DFT results

At the r2SCAN+rVV10 level, a NH-decorated O vacancy near the interface of amorphous HfO<sub>2</sub> on a WS<sub>2</sub> monolayer (z = 1.1 Å into amorphous HfO<sub>2</sub>, with z = 0 at interface 1) (remark: one site in one model; the passivant doesn't stay bonded at the defect; the same calculation in HSE06 missed its lab check) shows a Fermi level at the +2/0 charge-state crossover, relative to the monolayer WS<sub>2</sub> VBM of 0.60 eV.